Calculated properties

Task: estimate the DFT (r2SCAN) result for Ag diffusion by exchange with a vacancy in cubic rhodium aluminide (Pm-3m) (on the Al sublattice, in a pair with one Al vacancy) (remark: not checked against measurements).
Answer: solute–vacancy binding enthalpy at 0 K (positive when the pair is bound) -0.15 eV

Task: estimate the r2SCAN ΔSCF on r2SCAN+rVV10 geometries result for an O atom (bonded to H and C; donating an H bond to O) of intact adsorbed acetylacetone (enol) on clean In0.5Ga0.5As(110) (θ = 0.69 nm⁻²) (remark: its lab check passed, but had no case like this; the alloy is an ordered stand-in; less sure, as electrons probably drifted into a level that the hole pulls down).
Answer: EB(O 1s) (adsorbate-free surface E_vac = 0, calibrated to one experimental line) 538.53 eV

Q: What does rev-vdW-DF2 on r2SCAN+rVV10 geometries give for one triplet O2 molecule in amorphous As2Se3 (at one cell's lowest site, centred 2.86 Å from the nearest atom of the undisturbed glass, closest contact O to Se 3.15 Å) (remark: not checked against measurements; a learned potential made the glass; the search can miss sites where the gas takes an electron or reacts)?
A: The solution energy E_sol (gas-phase reference, negative = bound) is -0.15 eV.

Q: What does optB86b-vdW on r2SCAN geometries give for Hf impurity in hexagonal zirconium boride (P6/mmm) (chemical-potential range limited by precipitation of the pure elements or by vacancies forming spontaneously, without other compounds as competing phases) (remark: the same calculation in r2SCAN missed its lab check; may not be converged with the cell's size; this route is in doubt)?
A: The activation energy for Zr-vacancy-mediated diffusion at equilibrium under Zr-rich conditions, referenced to the most stable site is 11.51 eV and the equilibrium activation energy for diffusion by the Zr vacancy mechanism, relative to its most stable site (B-rich limit) is 8.35 eV.

Task: estimate the r2SCAN with half a core hole result for an O atom (neighbours Ga at 1.80 Å (which has 4 O), Ga at 1.87 Å (5 O), Ga at 1.88 Å (5 O)) in a-Ga-Zn-O (cation ratio Ga:Zn = 1:1) (pristine, quenched model 2, 1 eV broadening, energies calibrated against the measured ZnO peak) (remark: not checked against measurements; a learned potential made the glass).
Answer: X-ray absorption cross-section σ at O K-edge peak 1 of 3 0.94 Mb, O K-edge XAS intensity at the top of peak 2 of 3 (as a cross section) 1.15 Mb and O K-edge XANES intensity at the top of peak 3 of 3 (as a cross section) 1.00 Mb

Q: What does r2SCAN+rVV10 give for K/Nb co-doped perovskite BaTiO3 (4 K_Ba + 4 Nb_Ti per 8 f.u.) (one SQS realization, cell and ions fully relaxed at 0 GPa, Cc, axes apc ≤ bpc ≤ cpc) (remark: not checked against measurements; includes local shifts around the defects)?
A: The mean Ti polar displacement along the a axis is 0.015 Å, the avg. Ti polar shift ∥ b is 0.086 Å and the c component of the average Ti polar displacement is 0.086 Å.

Q: What does transition-state theory on PBEsol with r2SCAN+rVV10's prefactor give for a lone Ru adatom on the Cu-alloyed Mo(110) surface, with Cu in 25% of top-layer sites (remark: not checked against measurements; the added element's arrangement is assumed)?
A: The hop frequency per pathway in the easiest direction at 25 °C is 1.2e-05 s⁻¹, the hop frequency per pathway in the easiest direction at 100 °C is 0.034 s⁻¹, the hop frequency per pathway in the easiest direction at 250 °C is 290 s⁻¹ and the hop frequency per pathway in the easiest direction at 400 °C is 44000 s⁻¹.

Task: estimate the hybrid DFT (HSE06) result for an O vacancy with added N near the interface of HfO2 on GaN(0001) (0.8 Å into the amorphous HfO2 from interface 1, the Ga face, (0001), of GaN against HfO2) (remark: one site in one model).
Answer: total spin magnetic moment (q = 0) 1 μ_B, nearest-neighbor distance of the N atom, to Ga, charge state 0 1.895 Å, atomic charge of N in the intrinsic atomic orbital basis, charge state 0 -0.68 e and largest atomic Hirshfeld spin population, on N, charge state 0 0.75 μ_B

Task: estimate the r2SCAN+rVV10 result for β-Si3N4(0001) with 6.0 OH per nm² and 6.0 NH per nm², after exchanging 0.7 OH per nm² for Br (1.50 nm² surface cell) (remark: the starting surface has a lower form).
Answer: surface-modification-induced change in vacuum level relative to the electrostatic potential at the slab center -0.05 eV

Task: estimate the RPBE//rev-vdW-DF2 result for the reaction NH3* + O* → NH2* + OH* on Pt(111) (remark: the saddle is mainly another motion than the bond's breaking).
Answer: activation energy Ea (reference: reactants adsorbed separately) 1.81 eV

Q: What does r2SCAN ΔSCF on r2SCAN+rVV10 geometries give for a Co atom (in C8H17CoN2; bonded to 2 N, and to 2 O of the surface) of the adsorbed product of the step O-H* + Co(iPr-amd)2 → O-Co(iPr-amd)* + HiPr-amd (iPr-amd = N,N'-diisopropylacetamidinato) on OH-terminated α-cristobalite SiO2(101) bearing 4.9 single Si–OH groups per square nanometer (θ = 0.61 nm⁻²) (remark: not checked against measurements; the product may have lower forms; less sure, as electrons probably drifted into a level that the hole pulls down; about the mean of a spin-split line; functionals disagree widely; less sure for a transition metal in a compound)?
A: The Co 2p3/2 binding energy shift with respect to Co bonded to 7 C in gas-phase CoCp(CO)2 is -0.40 eV and the final-state (screening) part of the Co 2p3/2 shift (relative to Co bonded to 7 C in gaseous CoCp(CO)2) is -0.41 eV.

Task: estimate the RPBE on rescaled rev-vdW-DF2 geometries result for N-terminated ε-TaN(10-11) with one Ta atom 0.9 Å below the surface replaced by Pd (remark: the same calculation in rev-vdW-DF2 missed its lab check on pure metals; a host atom moved far off its site).
Answer: ΔE_sub (Pd from Pd(s), Ta to Ta(s)) 1.75 eV and solute segregation energy (zero at the corresponding site 3.3 Å deep, negative where this site is more stable) -1.70 eV

Q: What does HSE06 on r2SCAN geometries give for an O atom (bonded to 1 In and 2 Ga at 1.82 to 2.14 Å) in amorphous In-Ga-Zn-O (In:Ga:Zn = 1:2:1) (defect-free quenched configuration #8) (remark: such values missed their lab check; a learned potential made the glass)?
A: The ¹⁷O NMR quadrupolar coupling parameter C_Q is 4.69 MHz.

Q: What does DFT (r2SCAN) give for the Sr-S pair (Sr(Hf)–S(O)) in monoclinic hafnium dioxide (charge state +2, at the O site coordinated by 3 Hf at 2.04–2.14 Å) (remark: such values missed their lab check)?
A: The initial-state O 1s core-level binding energy shift relative to the pristine crystal for an atom 1.6 Å from the defect center is 2.41 eV, the initial-state O 1s core-level binding energy shift relative to the pristine crystal for an atom 1.7 Å from the defect center is 2.28 eV, the initial-state ΔEB(O 1s) w.r.t. perfect crystal (avg. of 2 atoms at r = 3.1 Å from defect center, lower-valued of 2 site types at this r) is -0.04 eV, the initial-state chemical shift of the oxygen 1s binding energy, referenced to the perfect lattice, for the atom with the higher value of 2 distinct kinds lying 3.1 Å from the centre of the defect is 0.77 eV, the initial-state O 1s core-level binding energy shift relative to the pristine crystal for an atom 3.2 Å from the defect center is 0.77 eV and the initial-state O 1s core-level binding energy shift relative to the pristine crystal for an atom 3.3 Å from the defect center is 1.14 eV.

Task: estimate the PBEsol on HSE06 geometries result for the vacancy-Te pair (V(Ga)–Te(As)) in gallium(III) arsenide (charge 0, spin 1, about C3v symmetry, nucleus: As with 3 Ga at 2.44 to 2.46 Å, with the most spin, mean of 3 alike) (remark: the ground state is unsure; probably depends on the cell's size; rough, as it's sensitive to the k-mesh).
Answer: ⁷⁵As nuclear quadrupole coupling constant 18.6 MHz

Q: What does harmonic transition-state theory on rev-vdW-DF2 give for the reaction NiCp(NO)* + H* → Ni(NO)* + CpH* on Ni(111) (remark: this method missed its lab check on barriers; a ligand is bound by another atom than usual; the path's real top is probably higher; only an estimate, as no saddle converged)?
A: The log10(k_rev/s⁻¹) at 300 °C, per site at unit coverages is 7.7.

Task: estimate the hybrid DFT (HSE06) result for the Ag interstitial (Ag(i)) in orthorhombic lead zirconium oxide (remark: a lower state may be missing; the carriers may be the host's own; less sure for a partly filled d or f shell; the host's gap is unsure; this method missed its lab check).
Answer: (+1/+3) defect level above the top of the valence band 0.69 eV, (+1/+3) defect level below the bottom of the conduction band 3.23 eV, (-1/+1) defect level above the top of the valence band 3.40 eV and (-1/+1) defect level below the bottom of the conduction band 0.53 eV

Q: What does r2SCAN+rVV10//rev-vdW-DF2 give for Si2H6* + Cl* → SiH3SiH2* + HCl* on Si-terminated NbSi2(10-12) with a Cl precoverage of 9.1 per nm² (surface cell area 1.53 nm²) (remark: not checked against measurements; the surface itself rearranges; the layer rearranges into a lower form than its reference; an adsorbed state may be short-lived; it may split as it lands; the layer rearranges into a higher form than its reference, and a lower one may exist; the layer has a lower arrangement that the search missed; the search may have missed a lower arrangement of the layer; may include a further rebuilding of the surface)?
A: The ΔrE for separately adsorbed species is 1.48 eV.

Q: What does rev-vdW-DF2 give for cyclo[C(CH2CH2)CHCHCHCH]* + O* → cyclo[C(CH2CH)CHCHCHCH]* + OH* on Ir(100) (remark: not checked against measurements)?
A: The ΔrE for separately adsorbed species is -0.52 eV.

Q: What does r2SCAN+rVV10 give for a bilayer of HfSSe (S-Hf-Se from the bottom) on HfSSe (Se-Hf-S from the bottom) sliding from AcB CaB to AcB AbC stacking (sites labeled bottom to top, uppercase for anions and lowercase for cations) (remark: not checked against measurements)?
A: The shear domain-wall energy per unit length in the FK model is 0.668 eV/nm, the γDW (tensile, Frenkel-Kontorova) is 1.048 eV/nm and the width of a tensile domain wall in the Frenkel–Kontorova model is 7.56 nm.

Q: What does PW6B95-D3(BJ)//ωB97X-D3(BJ) give for Si(CH3)3(N(CH3)2)(g) + PH3(g) → CH3N(CH3)Si(CH3)2PH2(g) + CH4(g) (remark: the same calculation in ωB97M-V missed its lab check on activation energies)?
A: The 298 K activation enthalpy for the singlet channel measured from the separated-reactant asymptote is 252.2 kJ/mol.

Q: What does DFT (r2SCAN) give for an α-In2Se3-type monolayer of In2Te3 (in a form with sixfold metals and the middle anion centred (AbCaB), on its own relaxed lattice) (remark: not checked against measurements)?
A: The total energy referenced to the polar state is 223.14 meV per 5-atom cell.

Q: What does HISS give for the F-Si pair (F(i)–Si(C)) in 4H-carborundum (quasi-cubic (k) C site, total magnetic moment 1 μB for q = +2 and 0 μB for q = +1, metastable configuration for q = +2) (remark: one charge is never the lowest (negative U); one vibration describes it poorly; such barriers missed their lab check, and real ones can be far lower)?
A: The classical hole-capture energy barrier from the crossing of the configuration-coordinate curves, initial charge +1 is 0.08 eV and the hole capture barrier from Marcus theory (initial charge state +1) is 0.03 eV.

Q: What does ωB97M-V/C-PCM//B3LYP-D4 give for Si-Si oxidation in SiF3-SiH3 (Si cluster model) by aqueous H2O2 + HCl (3 additional explicit water molecules, 1 M preassociated etchant, stepwise oxidation) (remark: this method missed its lab check; in ωB97M-V/SMD it lies below a neighboring minimum, so is no barrier from that side)?
A: The Gibbs energy of activation for TS1 measured from the separated reactants (Si-O formation and H transfer, 25 °C) is 53.1 kJ/mol.

Task: estimate the PW6B95-D3(BJ)//ωB97X-D3(BJ) result for the reactant complex of the gas-phase ligand exchange RhHF5 + AlH3 → RhH2F4 + AlH2F (quartet) (remark: not checked against measurements; a species has a lower, rearranged form).
Answer: enthalpy at 298 K with respect to the infinitely separated reactants -394.5 kJ/mol

Task: estimate the DFT (LDA) result for Sr:Hf0.75Zr0.25O2 in the antipolar Pbca phase, 3.12 cation% Sr, with compensating V_O on 1.56% of O sites (fully relaxed, single Hf23Zr8SrO63 SQS) (remark: not checked against measurements).
Answer: energy relative to the polar o-phase (Pca2_1) -17.8 meV per formula unit

Task: estimate the r2SCAN with HSE06 band edges result for an Ag dopant on a Ti site (Ag(Ti)) in tausonite (strontium titanium oxide) (at the chemical-potential limit giving the lowest formation energy, Δμ(Ag) = 0 eV, Δμ(Ti) = -8.87 eV (elemental references)) (remark: not checked against measurements).
Answer: formation energy at the VBM for charge state +1 1.83 eV, formation energy at the VBM for charge state 0 2.99 eV, formation energy at the VBM for charge state -1 4.22 eV, formation energy at the VBM for charge state -2 6.08 eV, formation energy at the VBM for charge state -3 8.48 eV and defect formation enthalpy with the Fermi energy at midgap 2.55 eV

Task: estimate the detailed balance with unit sticking on rev-vdW-DF2 result for BH2Cl adsorbed on Rh(100) (remark: this method missed its lab check on binding energies; some starts fell apart, so it may be short-lived).
Answer: log10(k_des/s⁻¹) at 200 °C -6.3, log10(k_des/s⁻¹) at 300 °C -2.3 and log10(k_des/s⁻¹) at 400 °C 0.5

Q: What does r2SCAN-D4/SMD//B3LYP-D4 with 12 explicit outer waters give for the solution-phase reaction C2H5NO2 + [Hf(C2H4NO2)(OH)5]²⁻ → H2O + [Hf(C2H4NO2)2(OH)4]²⁻ (solvent: water) (ligand, in any protonation state: glycinate) (remark: not checked against measurements, and ωB97M-V/SMD's mean absolute error on binding constants is 2.5 log units)?
A: The common logarithm of the reaction equilibrium constant at 25 °C is -1.8.

Task: estimate the RPBE on r2SCAN geometries result for the Co interstitial (Co(i)) in orthorhombic iridium monosilicide (Pnma) (remark: not checked against measurements).
Answer: Co defect formation energy (reference: elemental bulk Co) 0.85 eV

Task: estimate the DFT (r2SCAN) result for a Ga atom (bonded to 4 O at 1.83 to 1.85 Å) in a-In-Ga-O (cation ratio In:Ga = 2:1) (defect-free quenched configuration #4) (remark: such values missed their lab check; a learned potential made the glass).
Answer: gallium-71 quadrupolar coupling C_Q 13.9 MHz and EFG asymmetry parameter η 0.60

Q: What does transition-state theory with Eckart tunneling on PBE0-D3(BJ)//ωB97X-D3(BJ) give for the reaction Ti(CH3)Cl3(g) + Si2Cl6(g) → Ti(SiCl3)(CH3)Cl2(g) + SiCl4(g) (remark: not checked against measurements)?
A: The log10(k∞/cm³ molecule⁻¹ s⁻¹) at 100 °C is -44.6, the log10(k∞/cm³ molecule⁻¹ s⁻¹) at 200 °C is -38.6, the log10(k∞/cm³ molecule⁻¹ s⁻¹) at 300 °C is -34.6 and the log10(k∞/cm³ molecule⁻¹ s⁻¹) at 400 °C is -31.7.